First-principles data

LaPt2Si2 (#14) by r²SCAN => Fermi-level DOS including spin-orbit effects 0.37 per eV per atom, binding energy per atom relative to free atoms (SOC included) 5.87 eV atom⁻¹